Computed values

Task: estimate the HSE06 result for Pb substituting for In in InAl3P4 (Pc) (1 in 4).
Answer: calculated widest gap near the Fermi level 1.039 eV and calculated gap between filled and empty levels 0.000 eV

Task: estimate the HSE06 result for Br substituting for S in zinc-blende BeS (F-43m) (12.5% Br).
Answer: calculated widest gap near the Fermi level 2.598 eV and calculated gap between filled and empty levels 0.000 eV
In the lab, undoped BeS (F-43m) shows a band gap of 5.5 eV.

Q: What does r2SCAN give for a Se-for-Te substitution (Se_Te) in Zn₄S₃Te (Amm2) (substituted fraction x = 1/4)?
A: The calculated widest gap near the Fermi level is 1.463 eV and the calculated gap between filled and empty levels is 1.463 eV.

Task: estimate the r2SCAN result for F substituting for O (next to 3 Bi) in MgBi4O8 (P-1) (6.25% F).
Answer: calculated widest gap near the Fermi level 0.894 eV and calculated gap between filled and empty levels 0.177 eV